Simulation summary

CoAuSn₄ [No. 123] by PBEsol (remark: without LO-TO splitting) → highest-frequency Γ mode without LO–TO splitting 174 1/cm
HfAuZn₄ [No. 191] by MS0 (remark: doubtful: it includes the strain energy of another functional's geometry) → formation energy per atom -0.3 eV atom⁻¹
CrPtNi3 [C2/m] by PBEsol → average volume per atom 11 Å³/atom
Sn3Ge12Si [P3m1], neutral F interstitial, 48-atom cell, from the pure elements by r2SCAN+D3(BJ)-ATM → ΔEf -2.6 eV
La₅InAl₄ [No. 123], Zn incorporated on the Al sublattice (site 2 of 2), 1 out of 16 by r2SCAN → density of states within about 0.4 eV of the Fermi energy 0.519 states/eV per atom
LiMnIrO₆ (112̄0) surface [No. 149], slab thickness = 10.0 Å by BEEF-vdW (remark: doubtful) → electron work function 6.8 eV
SrCaPdGa [No. 38] by PBEsol → lowest Γ-point phonon frequency excluding acoustic modes (imaginary reported as negative) 80.26 1/cm
Ti₃MoCo₂ (101) surface [No. 123], slab thickness = 11.4 Å by HSE06 → density of states within about 0.2 eV of the Fermi energy 0.545 states/eV per atom